DFT results

compound & symmetry & case & functional & remark & result & experiment \\
\hline
GaAlN$_{2}$ & R3m & biaxial ε$_{∥}$ = +2%, (10$\bar{1}$0) plane & HSE06 & - & calculated direct band gap 3.540 eV & - \\
SnPb$_{3}$S$_{8}$ & R$\bar{3}$ & - & PBEsol & - & elastic Debye temperature θ$_{D}$ 137.8 K & - \\
SrCuInS$_{3}$ & Cmcm & - & PBEsol & without LO-TO splitting & highest Γ-point phonon frequency 281 cm-1 & - \\
Zr$_{6}$GaGe & P$\bar{6}$m2 & - & PET-OMat-S (machine-learned potential) & - & lowest zone-center optical phonon frequency (negative if imaginary) 72.61 cm-1 & - \\
Pb$_{2}$CdS$_{2}$Se & Cm & biaxial ε$_{∥}$ = +2%, (001) plane & r2SCAN & without LO-TO splitting & highest Γ-point phonon frequency 255 cm-1 & - \\
WS$_{2}$ & P6$_{3}$mc & - & r²SCAN+rVV10 & - & lowest zone-center optical phonon frequency (negative if imaginary) 27.70 cm-1 & - \\
SrO & P6$_{3}$/mmc & starting from the P63/mmc structure & TM & - & formation energy -2.72 eV per atom & SrO (Fm-3m): formation enthalpy -592 kJ/mol (298 K) \\
Ti$_{6}$HfAl & P$\bar{6}$m2 & biaxial ε$_{∥}$ = +0.5%, (0001) plane & PBEsol & - & atomic volume 17.3 A^3/atom & - \\